Simulation summary

With HSE06, we obtain for Cs2KYNb2O8 (P3m1) (remark: doubtful: it includes the strain energy of another functional's geometry) an alloy formation enthalpy from the P-3m1 parent compounds K3YNb2O8 and Cs3YNb2O8 of 0.018 meV per atom.